Computed values

Within rev-vdW-DF2, the reaction SiICH3* → CH3* + SiI* on Si/Ti-terminated Ti5Si3(0001) (remark: the saddle has no imaginary mode on a rigid slab; the program warned about an electronic state) is found to have a length of the breaking C-Si bond in the transition state of 3.58 Å, a q_ads(TS), net Bader charge of -1.10 e and a zero-point vibrational energy correction to the forward reaction barrier of -0.08 eV.